According to HSE06 on r²SCAN geometries, an In atom (with a share of the trapped electrons; neighbours O at 2.11, 2.21, 2.30 and 2.38 Å; nearest metal Zn at 2.86 Å; 1.42 Å from the defect) at an O vacancy holding one H (charge -1; as H on metal; the missing O was bonded to 1 In and 3 Zn; nearest metals In at 1.4 Å, Zn at 1.8 Å, Zn at 2.1 Å, Zn at 2.7 Å and Zn at 3.3 Å) in amorphous In-Zn mixed oxide with a molar In-to-Zn ratio of 1:3 (remark: such values missed their lab check, which had only other elements; a learned potential made the glass; it may ionize in a larger cell; metals trap two of the electrons, and in HSE06 such forms are almost never as stable as charge +1) has a quadrupole coupling C_Q of ¹¹⁵In of 180 MHz and a field-gradient asymmetry η of 0.40.

According to DFT-r2SCAN, Co at the Σ5 (310)[001] symmetric tilt grain boundary in fcc Ir (one solute atom per 0.94 nm²) (remark: this method missed its lab check) has a segregation energy from a substitutional site in bulk Ir (negative if bound) (most stable site) of -0.04 eV.

At the r²SCAN+rVV10 level, HCl adsorption on the bare tetragonal-phase SrTiO3(001) slab, TiO2 termination (undissociated, 0.83 molecules/nm²) (remark: not checked against measurements; the real surface's reconstruction is left out; at best metastable, as a reacted form is lower in r2SCAN+rVV10) shows an adsorption energy (negative if bound) of -0.20 eV.

At the r²SCAN-D4//ωB97X-D3(BJ) level, the gas-phase dissociative ionization e⁻ + ZrF(OH)2 → ZrF(OH)⁺ + OH + 2 e⁻ (remark: not checked against measurements) shows a thermochemical threshold energy at 0 K of 12.25 eV.

At the r²SCAN-D4/SMD//B3LYP-D4 level, Si–H bond scission by F⁻(aq) in the silicon model cluster SiH(SiH3)2–H (explicit solvation by 2 further H2O, 1 mol dm⁻³ etchant, by an associative mechanism) (remark: this method missed its lab check) shows a Gibbs energy barrier at 25 °C (largest rise from the reactants or any minimum reached first) of 97.3 kJ/mol and a log10 of the Eyring rate per bond in s⁻¹ (25 °C, 1 mol/L of etchant) of -4.3.

At the DFT-r2SCAN level, Ru on Zr's site in monoclinic ZrO2 (P21/c) (net spin 2 μB at charge 0 and 1 μB at charge -1) (remark: from an extrapolated curve; such barriers missed their lab check, and real ones can be far lower) shows a classical capture barrier from the configuration-coordinate curves (electron capture at charge 0) of 0.48 eV.

At the PBE0-D3(BJ)/SMD//B3LYP-D4 level, HF attack on a Si(OSiH3)(OH)2-OSiH3 cluster representing SiO2 with Si–O bond rupture in aqueous medium (explicit solvation by 4 further H2O, 1 mol dm⁻³ etchant, by an associative mechanism) (remark: this method missed its lab check) shows a Gibbs energy barrier at 25 °C (largest rise from the reactants or any minimum reached first) of 61.1 kJ/mol and a log10 of the Eyring rate per bond in s⁻¹ (25 °C, 1 mol/L of etchant) of 2.1.

At the CCSD(T)//ωB97X-D3(BJ) level, gaseous Mg(tBu)Cl (name: (tert-butyl)chloromagnesium) (remark: not checked against measurements) shows a vertical ionization energy of 8.48 eV, an adiabatic ionization energy of 7.75 eV, a vertical electron affinity of 0.10 eV, an adiabatic electron affinity of 0.70 eV and an anion vertical detachment energy of 1.25 eV.

At the DFT-r2SCAN level, a Ga atom (bonded to 4 O; 3.19 Å from the defect) at an O vacancy holding one H (charge +1; as H on metal; the missing O was bonded to 1 In, 1 Ga and 1 Zn; nearest metals Ga at 2.0 Å, In at 2.3 Å, Zn at 2.5 Å, Ga at 2.8 Å and Ga at 3.2 Å) in amorphous InGaZnO4 (remark: not checked against measurements; a learned potential made the glass; without the cell's charged background, about 0.2 eV higher per unit of positive charge; with the core hole its sign may differ) shows an initial-state Ga 1s binding-energy shift (relative to its element's mean in the defect-free film) of 0.08 eV and an initial-state Ga 1s binding-energy shift (relative to the same atom without the defect) of 0.14 eV.

According to HSE06-D3//r²SCAN+rVV10, O3 adsorbed on OH-terminated 4H-SiC(0001), with one OH on each top Si atom (undissociated, 1.02 molecules/nm²) (remark: not checked against measurements; the gap nearly closes, so it's sensitive to the cell and method; an idealized termination) has an adsorption energy (negative if bound) of -0.12 eV.

According to DFT-r2SCAN, layered hexagonal phase of GaN containing magnesium at 25% and niobium at 12.5% of the cation sites, constrained to stay flat (no applied stress, one SQS realization with cell contents Ga30Mg12Nb6N48) (remark: not checked against measurements) has a lattice constant a of 3.419 Å and a lattice constant c of 4.542 Å.

According to DFT-r2SCAN, chlorine in an interstitial position (Cl_i) in nickel monosilicide (NiSi) (Pnma, #62) (remark: a host atom left its site as it relaxed; another form has nearly the same energy) has a relaxation volume (192-site supercell) of 25.5 Å³, a distance from the defect atom to the nearest Ni atom of 2.20 Å and a Bader charge of the Cl defect atom of -0.92 e.

At the one-shot HSE06 on r²SCAN+rVV10 orbitals and geometries level, an unsupported 5-cation-layer HfO2 (101) slab cleaved from the tetragonal P42/nmc phase (5 adsorbed H2O per face per 45 Å² surface unit cell, indices based on a 3.6 × 3.6 × 5.2 Å unit cell) (remark: not checked against measurements; it may have no barrier to the lower form; only metastable) shows an energy relative to the bulk monoclinic (P21/c) phase and free H2O at 0 K of 33.3 meV per cation.

At the DFT-r2SCAN level, an oxygen monovacancy (V_O) in rhombohedral perovskite lanthanum aluminum oxide (lowest-energy configuration for each charge state) (remark: rough, as the host's stress is far from linear; not checked against measurements) shows a relaxation volume (charge +2, Fermi level at the valence band top) of 0.2 Å³, a relaxation volume (charge +2, Fermi level at the conduction band bottom) of -1.7 Å³, a slope of the formation energy with tensile biaxial strain in the (001) plane (charge +2, Fermi level at the valence band top) of 12 meV/%, a slope of the formation energy with tensile strain under uniaxial stress along [100] (charge +2, Fermi level at the valence band top, minimum over orientations) of -5 meV/% and a slope of the formation energy with tensile strain under uniaxial stress along [100] (charge +2, Fermi level at the valence band top, maximum over orientations) of 7 meV/%.

At the scalar-relativistic r²SCAN level, an isolated pair of neutral Na and Cl atoms (lowest electronic state found, head-on collision, by centre-of-mass energy) (remark: not checked against measurements) shows a distance of closest approach (at 1000 eV) of 0.3829 Å and a distance of closest approach (at 3000 eV) of 0.2336 Å.

At the PBE0-D3(BJ)/SMD//B3LYP-D4 with 12 explicit outer waters level, the reaction [Hf(OH)4(H2O)2] + C2H4O3 ⇌ [Hf(C2H2O3)(OH)2(H2O)3] + H2O in aqueous solution (ligand, in any protonation state: glycolate) (remark: not checked against measurements, and ωB97M-V/SMD's mean absolute error on binding constants is 1.8 log units) shows a log10 of the equilibrium constant at 25 °C of 6.9.

At the r²SCAN+rVV10 level, a substrate-free brookite-type TiO2 film ((100) orientation, 6 cation layers) (top and bottom surfaces each with 1 O swapped for as many NH per 28 Å², Miller indices of the 9.2 × 5.4 × 5.1 Å cell) (remark: not checked against measurements; sensitive to the arrangement of H; the k-mesh can miss a band edge) shows an ionisation energy (mean of both faces) of 6.47 eV, an electron affinity (mean of both faces) of 4.33 eV and a calculated band gap (counting any surface states) of 2.15 eV.

At the ωB97M-V/SMD//B3LYP-D4 level, the first transition state in the aqueous cleavage of the Ge-Ge bond of GeH2F-GeH3 (a cluster model of germanium) by water (3 further explicit waters, in pure water, associative path; at this point: Ge-O forms and 2 H transfers) shows a Ge-Ge Wiberg bond order (bond to the leaving group) of 0.96, an intrinsic atomic orbital charge on the central Ge of 0.73 e, an intrinsic atomic orbital charge on the leaving Ge of 0.24 e and a Ge-O Wiberg bond order (forming bond) of 0.40.

At the HSE06 on r²SCAN geometries level, InGaZnO4 (space group R3m) doped with 3.1×10²¹ cm⁻³ Ta on 25% of the In sites (non-SOC calculation, crystal with distinct Ga and Zn layers, ordered array of charge-neutral dopants, undoped lattice constants from r2SCAN) (remark: not checked against measurements) shows a mean energy of the second-lowest minority-spin Ta d level in the conduction band (above the valence band edge) of 6.19 eV, a bottom of the second-lowest minority-spin Ta d level in the conduction band (above the valence band edge) of 5.89 eV, a top of the second-lowest minority-spin Ta d level in the conduction band (above the valence band edge) of 6.56 eV, a filling of the second-lowest minority-spin Ta d level in the conduction band of 0.0 % and a share on Ta of the second-lowest minority-spin Ta d level in the conduction band of 54 %.

According to DFT-r2SCAN, an added ruthenium atom in sp²-hybridized amorphous BN (cell average, taking the minimum-energy configuration from each cell) (remark: not checked against measurements; the glass is a bond-switching model; inside a band) has a transition level above valence band (+2/+1) of -0.04 eV.

At the rev-vdW-DF2//r²SCAN+rVV10 level, the reaction HF(g) → F(surface) + 1/2 H2(g) on (2×1) O/Mo(110) surface (1/2 ML O in 3-fold hollows) with an additional 21.5 adsorbed F per nm² (simulation cell with a 1.12 nm² cross-section parallel to the surface) (remark: r2SCAN+rVV10 missed its lab check; a rebuilt layer, which a real surface needn't reach) shows a mean reaction energy (from zero up to this coverage) of -0.62 eV.

According to DFT-r2SCAN, a neutral niobium monovacancy (V_Nb) in niobium mononitride (NbN) (P-6m2, #187) (μ_Nb taken from the elemental phase) (remark: not checked against measurements) has a formation energy of 3.68 eV.

According to PBE0-D3(BJ)//ωB97X-D3(BJ), the gas-phase reaction Hf(MeCp)2(CH3)2 + SiH3OH → Hf(OSiH3)(MeCp)2(CH3) + CH4 (second reactant: a molecular model of a lone silanol, in its smallest model; surface modeled: silica) (remark: not checked against measurements) has a reaction enthalpy at 298 K of -191.3 kJ/mol.

At the DFT-HSE06 level, interstitial O in a stack of amorphous Al2O3 between Pt(111) electrodes (3.9 Å inside the electrode from interface 1, 9.9×10¹³ per cm²) (remark: one site in one model; includes a wider rearrangement of the stack; run without spin; not checked against measurements) shows a formation energy at the electrode's Fermi level (against O2 molecules) of 0.85 eV.

At the ωB97M-V//ωB97X-D3(BJ) level, the gas-phase dipolar dissociation e⁻ + W(CO)5(N2) → W(CO)5⁻ + N2⁺ + e⁻ (remark: not checked against measurements) shows a thermochemical threshold energy at 0 K of 14.84 eV.

At the r²SCAN+rVV10 level, the etch step ClF3(g) → ClF (on 1 Ti) + 2 F (each on 1 Ti) (ClF3 breaking its Cl-F bond) on bare TiC(100) (1.21 nm² cell) shows a zero-point correction to the reaction energy (from the separated reactants to the product) of -0.02 eV.

At the transition-state theory with Eckart tunneling on ωB97M-V//ωB97X-D3(BJ) level, the gas-phase reaction SiCl(CH3)3 + Si(OH)(CH3)(OSiH3)2 → Si(CH3)(OSiH3)2(OSi(CH3)3) + HCl (second reactant: a molecular model of a silanol beside a methyl; surface modeled: a low-k organosilicate) (remark: not checked against measurements) shows a log10 of the reaction probability per collision (100 °C, high-pressure limit) of -21.0, a log10 of the reaction probability per collision (200 °C, high-pressure limit) of -18.1, a log10 of the reaction probability per collision (300 °C, high-pressure limit) of -16.3 and a log10 of the reaction probability per collision (400 °C, high-pressure limit) of -14.9.

At the r²SCAN+rVV10 level, Ca/Zr co-substituted wurtzite Al0.75Sc0.25N with cation-site fractions of 4.17% Ca and 4.17% Zr (fully relaxed, one Al32Sc12Zr2Ca2N48 SQS, lowest unconstrained polarization switching pathway found for 48 f.u.) (remark: not checked against measurements) shows a switching barrier of 63.8 meV per formula unit.

At the transition-state theory on optB88-vdW//r²SCAN+rVV10 level, the reaction SiH2I2 → SiH2I* + I* on amorphous Si3N4, surface groups: 4.3 NH2/nm² + 4.3 NH/nm² (lateral cell area 1.16 nm², under 10 Pa of gas) (remark: r2SCAN+rVV10 missed its lab check on sticking probabilities; its edge-sharing tetrahedra may be unusually reactive; one patch of a glass that a learned potential made; the adsorbed molecule has a nearly broken bond; the product can fall back, so it assumes a further step that takes 1 s; the slab has a lower form; with estimated vibrations) shows a log10 of the net rate per site in s⁻¹, ignoring competing reactions (150 °C) of -4.0, a log10 of the net rate per site in s⁻¹, ignoring competing reactions (250 °C) of -6.2, a log10 of the net rate per site in s⁻¹, ignoring competing reactions (350 °C) of -7.6 and a log10 of the net rate per site in s⁻¹, ignoring competing reactions (450 °C) of -8.7.

According to harmonic transition-state theory on r²SCAN+rVV10//rev-vdW-DF2, Rh(PF3)2 dissociation into Rh(PF3) and PF3 on the Si-terminated (011) surface of MnP-type RhSi (lattice axes b < a < c) (remark: the same calculation in rev-vdW-DF2 missed its lab check on barriers) has a log10 of the forward rate constant in s⁻¹ (200 °C) of -3.5, a log10 of the forward rate constant in s⁻¹ (300 °C) of -0.7, a log10 of the forward rate constant in s⁻¹ (400 °C) of 1.3 and a log10 of the backward rate constant in s⁻¹ (300 °C, per site at unit coverages) of 5.2.

At the B2GP-PLYP-D3(BJ)//ωB97X-D3(BJ) level, the gas-phase dissociative electron attachment e⁻ + GeH3(NEt2) → GeH3⁻ + NEt2 (remark: not checked against measurements) shows a thermochemical threshold energy at 0 K of 1.49 eV.

According to ωB97M-V//r²SCAN+rVV10, the etch step (*Si)2SiF2 + HF(g) + HF(g) → (*Si)SiF3 + *SiH + HF(g) (HF breaking the Si-Si back bond, with a second HF as the proton's relay; once the site has reacted with 1 HF) on Si(111), with one H on each top Si atom (1.15 nm² cell) (remark: not checked against measurements) has a co-adsorption energy of both molecules before reaction (negative if bound) of -0.67 eV, a reaction energy (from the separated reactants to the separated products) of -1.30 eV, a reaction energy (from the separated reactants to the adsorbed products, before desorption) of -1.53 eV and a desorption energy of the gaseous product of 0.23 eV.